the reactant complex of the gas-phase ligand exchange TiHBr3 + AlH3 → TiH2Br2 + AlH2Br, singlet by ωB97X-D3(BJ) => entropy with respect to the infinitely separated reactants (298 K, 1 bar) -165.6 J/(mol K), Ti–Al bond length (additional bond between the reactants) 2.47 angstrom, Mayer bond order of the additional Ti–Al bond between the two reactants 0.66, Ti–H bond length (additional bond between the reactants) 1.91 angstrom, Mayer bond order of the additional Ti–H bond between the two reactants 0.38, H–Al bond length (additional bond between the reactants) 1.66 angstrom